Calculated properties

According to r²SCAN, SrGaSbO [P63mc, no. 186] (300 K) has a median free path ℓ of the phonons that carry heat of 32 nm, a median heat-carrier speed of 2.0 km/s and a median τph (heat carriers) of 16 ps.